According to rev-vdW-DF2, atomic P adsorbed on Si-terminated tetragonal WSi2(112) (remark: the surface itself rearranges) has a net Bader charge of the adsorbate of -1.05 e, a work function change upon adsorption at one adsorbate per 1.24 nm² of 0.02 eV and a maximum harmonic vibrational wavenumber of the adsorbate of 344 cm⁻¹.

According to DFT (LDA), layered hexagonal (held flat) GaN with Yb on 16.7% of the cation sites (stress-free, one quasi-random Ga40Yb8N48 cell) (remark: not checked against measurements) has a relative energy with respect to the wurtzite phase of 340.8 meV per formula unit.